With MACE-MPA-0 (machine-learned potential), we obtain for CuSi2 (space group Fm-3m) a lowest optical phonon at the zone centre (negative if imaginary) of 167.7 cm⁻¹.
With HSE06, we obtain for RbTlCuAuI$_{4}$ (space group #5) (uniaxial strain ε = -0.5% along [100]) a longest distance from Cu to its first shell of neighbours of 2.840 Å and a mean transverse strain of 0.181 %.
With rSCAN, we obtain for K$_{2}$NaBr$_{3}$ (space group #71) (remark: doubtful: it includes the strain energy of another functional's geometry) a formation energy of -1.98 eV/atom.
Calculations on CdSiP$_{2}$ (space group #122) (+3.6% uniaxial deformation along [110], cell otherwise fixed) with HSE06 yield a calculated smallest direct gap of 1.921 eV. Experiment gives unstrained CdSiP2 (I-42d) a smallest direct gap of 2.71 eV (300 K, reflectance spectra).